DFT results

silicon, F_{i}-C_{i} complex, charge 0, Cs symmetry, local vibrational mode: the highest of 3 by RPBE at r2SCAN's lattice => harmonic wavenumber (64-site cell, one k-point) 882 cm-1
(101) surface of α-cristobalite SiO2 with 4.9 Q³ silanols/nm², band of the skeletal bend at CH bonded to two C (the lower in wavenumber of 2 such; one mode per cell) at the reacting site after the step O-H* + SiPh(OMe)3 → O-SiPh(OMe)2* + MeOH, 1.6 nm² cell by r2SCAN+rVV10 (remark: such values missed their lab check in r2SCAN+rVV10; the product may have lower forms) => harmonic wavenumber 631 cm-1, harmonic wavenumber with D in place of H 604 cm-1